First-principles data

formula; system; method; remark; distance from Ag to C (the 3 nearest C) [Å]; stretching force constant between Ag and C (the 3 nearest C) [eV/Å²]; distance from Ag to C (the 4th nearest C) [Å]; stretching force constant between Ag and C (the 4th nearest C) [eV/Å²]
4H-SiC; Ag_Si defect, polytype 4H, site Si(h), charge state 0, 3 unpaired e⁻; DFT-PBEsol; from a small supercell, whose images affect the defect strongly; 2.11; 6.9; 2.12; 6.3